hybrid DFT (HSE06) gives a (11-20) film of WTi2VC4 (about 8 Å thick) a calculated band gap of 0.00 eV. SOGGA gives a neutral lattice vacancy (site 1 of 2) in ruthenium metal (Ru) (space group R-3m) (36-atom cell) a density of states within about 0.4 eV of the Fermi level of 0.887 states/eV per atom. SOGGA predicts that a slab model of the (100) surface of Ba-In-Bi compound BaIn3Bi (about 7 Å thick, with Pb for the outermost In) (remark: doubtful) has a density of states within about 0.2 eV of the Fermi level of 0.540 states/eV per atom. hybrid DFT (HSE06) predicts that calcium incorporated on the strontium sublattice in SrGeOSe2 (space group P212121) (1 in 8) has a substitution energy of 0.36 eV. OFR2 predicts that In substituting for Mn in Tl2MnSnCl6 (space group R-3) (1 in 4) (remark: not the ground state; doubtful: the moment doesn't fit the electron count, so bands are partly filled on this k-mesh) has a net spin moment of the cell of 15 μB and a largest spin moment on one atom of 4.442 μB. optPBE-vdW gives a neutral vacant titanium site in Ti-Zn-Sn compound Ti2ZnSn (space group P4/mmm) (32-atom cell, from the pure elements) (remark: doubtful: it includes the strain energy of another functional's geometry) a formation energy of 1.21 eV. DFT (PBEsol) gives gold incorporated on the zinc sublattice in zinc gallium sulfide (ZnGa2S4) (space group P-42m) (1 in 4) (remark: doubtful: the moment doesn't fit the electron count, so bands are partly filled on this k-mesh) a net spin moment of the cell of 0.555 μB and a largest spin moment on one atom of 0.109 μB. DFT (PBEsol) gives a neutral vacant molybdenum site in lithium yttrium molybdenum oxide (LiYMo3O8) (space group P3m1) (26-atom cell, from the pure elements) a formation energy of 4.26 eV. DFT (PBEsol) gives Fe substituting for Nb in NbCo2 (space group Fd-3m) (1 in 8) a substitution energy of 0.74 eV. r2SCAN+SOC predicts that a neutral calcium-on-indium antisite in Ca-Cu-In compound CaCu4In (space group F-43m) (24-atom cell, from the pure elements) (remark: doubtful: it includes the strain energy of another functional's geometry) has a formation energy of 0.86 eV. DFT (r2SCAN) gives niobium incorporated on the silicon sublattice (site 2 of 3) in 6H-carborundum (1 in 24) a lattice constant a of 3.094 Å, a lattice constant c of 15.22 Å, a mean distance from the doped site to its 4 nearest neighbours of 2.046 Å and a change in volume per atom of 1.780 %. DFT (r2SCAN) predicts that AgCu2AsS4 (space group Pmn21) (remark: doubtful: two programs disagree under PBEsol) has a median energy of the optical transitions of 3.480 eV.